amorphous Si3N4 with 4.3 F and 4.3 NH per nm², reaction N-H* + Ru(PhEt)(Et-chd) → N-Ru(PhEt)(Et-chd·H)* (Ru(PhEt)(Et-chd) = (1-ethyl-1,4-cyclohexadiene)(ethylbenzene)ruthenium), 1.16 nm² cell
functional: rev-vdW-DF2//r²SCAN+rVV10
remark: not checked against measurements; its edge-sharing tetrahedra may be unusually reactive; one patch of a glass that a learned potential made; the path runs on past a lower product; the slab has a lower form
reaction energy before product desorption, relative to the separated reactants: 0.41 eV

bare cubic TaN(100), distorted versus methylated amorphous SiO2 (a model of SiOCH), with 2.8 Si-CH3 and 1.4 OH per nm², initial uptake of bis(ethylcyclopentadienyl)ruthenium with no inhibitor, precursor supplied at 10 Pa
functional: transition-state theory on optB88-vdW//r²SCAN+rVV10 (no better than guessing on published processes)
remark: r2SCAN+rVV10 missed its lab check on sticking probabilities; first steps on ideal surfaces, not a film's selectivity; one patch of a glass that a learned potential made; the limits are for a further step that takes 1 s or no time; the slab may have a lower form; this approach missed its lab check on selectivity; uptake on SiOCH may be too high; uptake on TaN(100) may be too high
lower bound on log10 of the TaN(100):SiOCH uptake-rate ratio at 150 °C: 11.7
upper estimate of the log10 relative uptake rate, TaN (100) versus SiOCH, at 150 °C: 15.4

TiN(100) (clean surface), reaction Ru(cymene)(chd) → Ru(cymene)* + chd* (Ru(cymene)(chd) = (1,3-cyclohexadiene)(p-cymene)ruthenium) at a full inhibitor layer of aniline (bound by aniline → C6H6N* + ½ H2; 4.5 per nm²), slab cell with a surface area of 1.78 nm²
functional: r²SCAN+rVV10
remark: not checked against measurements; a surface atom is drawn up, over an unknown barrier; from a constrained structure, not a true saddle
ΔE_TS (vs. separated reactants): 5.47 eV
activation barrier from the adsorbed state: 6.10 eV

bare (0001) face of ruthenium, reaction [C5H7O2]* + RuCpEt(CO)2 → [C5H7O2]Ru(C5H5)Et(CO)* + CO (RuCpEt(CO)2 = dicarbonyl(cyclopentadienyl)(ethyl)ruthenium) at a full inhibitor layer of acetylacetone (enol) (bound by Hacac → C5H7O2* + ½ H2; 2.5 per nm²), less one molecule per cell,, 1.57 nm² supercell, gas pressure 10 Pa
functional: transition-state theory on optB88-vdW//r²SCAN+rVV10
remark: not checked against measurements; from a constrained structure, not a true saddle; with estimated vibrations
lg(k/s⁻¹) for the reaction starting from the adsorbed state, 250 °C: -0.8

(2×1)-reconstructed Si(100) with each dimer capped by one NH2 and one H (NH2 groups all on the same side of the row), reaction N-H* + Hf(MeCp)2Me(OMe) → N-Hf(MeCp)2(OMe)* + CH4 (Hf(MeCp)2Me(OMe) = methoxo(methyl)bis(methylcyclopentadienyl)hafnium), 1.18 nm² supercell, gas pressure 10 Pa
functional: transition-state theory on HSE06-D3(BJ)//r²SCAN+rVV10
remark: r2SCAN+rVV10 missed its lab check on sticking probabilities; crowded by its periodic images
Arrhenius E_a of the reaction from the adsorbed state at 250 °C: 1.02 eV
lg(k/s⁻¹) for the reaction starting from the adsorbed state, 250 °C: 1.7

bare (110) face of tungsten, MoO2Br2 adsorbed on a full inhibitor layer of aniline (bound by aniline → C6H6N* + ½ H2; 2.7 per nm²), slab cell with a surface area of 1.48 nm²
functional: optB88-vdW//r²SCAN+rVV10
remark: not checked against measurements
molecular ΔE_ads (negative for binding): -1.64 eV

amorphous HfO2 slab terminated by 6.7 F per nm², reaction MoCl5 → MoCl4* + Cl* at a full inhibitor layer of (dimethylamino)trimethylsilane (bound by SiMe3(NMe2) + F* → C2H6N* + SiC3H9F; 2.5 per nm²), 1.19 nm² supercell, gas pressure 10 Pa
functional: transition-state theory on r²SCAN+rVV10
remark: not checked against measurements; a surface atom is drawn up, over an unknown barrier; one patch of a glass that a learned potential made; the product can fall back, so it assumes a further step that takes 1 s; the slab has a lower form; with estimated vibrations
log₁₀ of the net reaction rate per surface site (s⁻¹) at 250 °C, side reactions ignored: -0.8
log₁₀ of the net reaction rate per surface site (s⁻¹) at 400 °C, side reactions ignored: -3.3
log₁₀ of the net reaction rate per surface site (s⁻¹) at 550 °C, side reactions ignored: -5.1

non-crystalline SiO2 with 4.1 surface OH groups per square nanometer, bis(ethylcyclopentadienyl)ruthenium adsorbed on a full inhibitor layer of octylphosphonic acid (bound by OctPO3H2 + OH* → PC8H18O3* + H2O; 4.1 per nm²), less one molecule per cell,, slab cell with a surface area of 1.45 nm²
functional: rev-vdW-DF2//r²SCAN+rVV10
remark: not checked against measurements; one patch of a glass that a learned potential made; the reference layer relaxed to a lower form; the slab has a lower form
molecular ΔE_ads (negative for binding): -0.69 eV

bare (111) face of copper, (2,4-dimethylpentadienyl)(ethylcyclopentadienyl)ruthenium adsorbed on a full inhibitor layer of acetic acid (bound by AcOH → C2H3O2* + ½ H2; 6.7 per nm²), 1.48 nm² supercell, gas pressure 10 Pa
functional: transition-state theory on r²SCAN+rVV10
remark: not checked against measurements; with estimated vibrations
log10 θ_mol,eq (fractional, non-reactive) at 250 °C: -11.6

bare (110) face of molybdenum, full inhibitor layer of iodoethane (bound by EtI → C2H5* + I*), A = 1.54 nm², θ = 2.6 molecules nm⁻²
functional: r²SCAN+rVV10
average C-Mo bond length to the surface: 2.45 angstrom
Bader charge of the largest adsorbed moiety of a molecule, averaged over the molecules: -0.55 e
change in the cell's dipole moment from the uninhibited surface (positive if its positive end points outward): 1.08 e Å

bare NiSi(010), in the setting Pnma, whose b is the shortest axis, MoO2Cl2 adsorbed on a full inhibitor layer of (dimethylamino)trimethylsilane (bound by SiMe3(NMe2) → SiC5H14N* + ½ H2; 0.9 per nm²), 1.13 nm² cell
functional: rev-vdW-DF2//r²SCAN+rVV10
remark: not checked against measurements; includes a rearrangement of the surface; the slab has a lower form
molecular ΔE_ads (negative for binding): -2.24 eV

native oxide of molybdenum, modeled as amorphous MoO3 with 4.1 OH per nm², reaction O-[C4H12NSi]* + MoO2Cl2 → O-MoO2Cl* + [C4H12NSi]Cl at a full inhibitor layer of bis(dimethylamino)dimethylsilane (bound by SiMe2(NMe2)2 + H* → SiC4H12N* + C2H7N; 2.0 per nm²), less one molecule per cell,, 1.46 nm² supercell, gas pressure 10 Pa
functional: transition-state theory on HSE06-D3(BJ)//r²SCAN+rVV10
remark: not checked against measurements; one patch of a glass that a learned potential made; with estimated vibrations
lg(k/s⁻¹) for the reaction starting from the adsorbed state, 400 °C: 0.5